rVV10 run on trigonal TiZrSSe3 in P3m1 finished: bulk modulus = 40 GPa
SevenNet-0+D3(BJ) (machine-learned potential) run on monoclinic magnesium metagermanate in P21/m finished: bulk modulus = 58 GPa [lab value: MgGeO3 (ilmenite, R-3): bulk modulus 195 GPa (powder, isothermal, diamond anvil cell XRD)]
HSE06 run on tetragonal SrMgSb in I4/mmm finished: bulk modulus = 40 GPa
PET-OMat-S (machine-learned potential) run on Mg2Y3Ag in P4/mmm finished: bulk modulus = 46 GPa